First-principles data

rev-vdW-DF2 run on a-SiO2 surface at a coverage of 4.1 OH/nm², band of the O-H stretch of weakly hydrogen-bonded OH bonded to Hf and Si (one mode per cell) at the reacting site after the step O-H* + O-Hf(OMe)3* → (O)2Hf(OMe)2* + MeOH (earlier: Hf(OMe)4 monomer binds at O-H and loses OMe as MeOH), A_cell = 1.5 nm² (remark: not checked against measurements; one small patch, and a learned potential made the glass; the product may have lower forms) finished: infrared band strength per cell for out-of-plane polarisation = 23 km/mol